Computed values

CsRbPd2Cl6 in #225 was studied in r2SCAN+rVV10, where its formation energy from the elements equals -1.41 eV/atom.
Within r2SCAN+rVV10, TlSbAs2O6 in #164 is found to have a formation energy from the elements of -1.27 eV/atom.
NbNiB in #62 was studied in r2SCAN meta-GGA, where its formation energy from the elements equals -0.62 eV/atom.
Within r2SCAN+U, Cu3Fe4ScO12 in #204 is found to have a formation energy from the elements of -1.53 eV/atom.